Calculated properties

The reaction SiH4 → SiH3* + H* (opening one of the surface's Si-O bonds) on amorphous SiO2 after drying, with exposed, strained Si and a free OH coverage of 1.4 per nm² (1.45 nm² of surface per supercell) was studied in r2SCAN+rVV10 (remark: not checked against measurements; one patch of a glass that a learned potential made; the slab has a lower form), where its ΔE, separated reactants → adsorbed products equals -1.49 eV. the dissociation of adsorbed AlH2(N(CH3)2) into adsorbed AlH2 and adsorbed N(CH3)2 on Mo(110) was studied in r2SCAN+rVV10//rev-vdW-DF2 (remark: this method puts whole depositions too far uphill), where its ΔrE for separately adsorbed species equals 0.04 eV. the elementary step Ta(CH3)3Cl2(ads) + Si(ads) → Ta(CH3)3Cl(ads) + SiCl(ads) on the Si-terminated (10-12) surface of TaSi2 was studied in rev-vdW-DF2 (remark: this method puts whole depositions too far uphill), where its ΔrE for separately adsorbed species equals -0.03 eV. SiI3CH2CHCH2* decomposition to CH2CHCH2* + SiI3* on an Si-terminated PtSi(011) slab with axes labelled so that b < a < c was studied in optB88-vdW//rev-vdW-DF2 (remark: not checked against measurements; a pose with a barely broken bond is lower), where its ΔrE for separately adsorbed species equals -0.49 eV. Within RPBE//r2SCAN+rVV10, the ligand transfer F* + AlCl3 → Cl* + AlFCl2, which hands Cl to a top Zn atom (originally bonded to 4 F and 1 O) on (10-10) surface of fluorinated wurtzite-type ZnO, 11.9 F atoms/nm² (periodic surface cell, 1.34 nm² in area) (remark: not checked against measurements; other bonds change too; the surface is metastable, as it has a lower form) is found to have a reaction energy at infinite separation of both reactants and products of -0.63 eV, a reaction energy with products still adsorbed, relative to the separated reactants of -2.00 eV and a product desorption energy of 1.38 eV. the reaction of Ti(N(CH3)2)2Cl2* with AlH(CH3)2* to give Ti(N(CH3)2)2Cl* and AlH(CH3)2Cl* on Al-terminated γ-TiAl(110) was studied in optB88-vdW//rev-vdW-DF2 (remark: this method puts whole depositions too far uphill; a bond is so stretched that an adsorbate may be little more than its pieces), where its ΔrE for separately adsorbed species equals 0.15 eV. the decomposition of chemisorbed or physisorbed CH2N to surface-bound CH2 and N on Al/Ir-terminated IrAl(110) was studied in optB88-vdW//rev-vdW-DF2 (remark: not checked against measurements), where its ΔrE for separately adsorbed species equals 0.82 eV. The reaction Mo(NMe2)4 → C8H23MoN4* + H* (by C-H scission; Mo(NMe2)4 = tetrakis(dimethylamido)molybdenum) at a full inhibitor layer of aniline (bound by aniline → C6H6N* + ½ H2; 2.0 per nm²) on bare tungsten(110) (1.48 nm² of surface per supercell) was studied in optB88-vdW//r2SCAN+rVV10 (remark: not checked against measurements), where its ΔE, separated reactants → adsorbed products equals -1.23 eV.